Calculated properties

r2SCAN run on SrPd2Pt3 (space group P6/mmm), (30-31) surface finished: surface formation energy = 1.55 J/m2